Compound  Space group  Method  Electron DOS effective mass [m_0]  Effective density of states for electrons at room temperature [per cm³]  Energy difference between the first and second conduction bands [eV]  mh [m_0]  Valence-band density-of-states effective mass [m_0]  Nv at room temperature [per cm³]
hafnium disulfide  P21/m, #11  r2SCAN meta-GGA  0.64  1.3e+19  0.61  0.76  1.2  3.4e+19